First-principles data

| crystal | space group | case | experimental value | method | result |
|---|---|---|---|---|---|
| Bi4Sb2Se9 | Cm | - | - | r²SCAN+D3(BJ) | calculated smallest direct gap 0.448 eV |
| BiInRb2I6 | Fm-3m, No. 225 | - | - | LAK | calculated smallest direct gap 0.697 eV |
| C40 CrSi2 | P6222 | -1% uniaxial strain along [0001] | unstrained CrSi2 (P6222): smallest direct gap = 0.67 eV (optical absorption) | vdW-DF-C09 | calculated smallest direct gap 0.526 eV |
| InSeCl7 | P1 | - | - | HSE06+D3 | calculated smallest direct gap 4.279 eV |
| half-Heusler NiLuSb | F-43m, No. 216 | - | - | r²SCANh | calculated smallest direct gap 1.603 eV |
| Hg3Cd4S6Se | R3m, No. 160 | - | - | HSE06 | calculated smallest direct gap 0.958 eV |
| HgF | I4/mmm | at 0.5 GPa | - | GW (G₀W₀@r²SCAN) | calculated smallest direct gap 4.209 eV |
| AlGa2InP4 | I-4, No. 82 | - | - | HSE06 | calculated smallest direct gap 2.401 eV; shear modulus (Hill average) 49.09 GPa; Young's modulus (Hill average) 122.7 GPa; elastic constant C11 126.8 GPa; elastic constant C12 58.56 GPa; elastic constant C13 59.53 GPa |
| Cu2SrS2 | I4/mmm, No. 139 | - | - | HSE06 | calculated smallest direct gap 2.047 eV |
| Cd7Se3Te4 | R3m | +2.4% shear strain between [1-100] and [0001] | - | HSE06 | calculated smallest direct gap 1.021 eV |
| Hg2CdSeTe2 | P3m1 | - | - | HSE06 | calculated smallest direct gap 0.199 eV |
| BiScO3 | C2/m, No. 12 | - | - | DD-RSH-CAM | calculated smallest direct gap 4.694 eV |
| GaSc2N3 | Cmcm | Cmcm order with 22% unlike pairs | - | HSE06 | calculated smallest direct gap 2.810 eV |
| C8H6I4 | P-1, No. 2 | - | - | LDA | calculated smallest direct gap 2.425 eV |
| Na2BaSiSe4 | I-42m | - | - | rSCAN | calculated smallest direct gap 2.647 eV |
| C6H2Br2N2O | P212121 | - | - | DD-r²SCANH | calculated smallest direct gap 4.343 eV |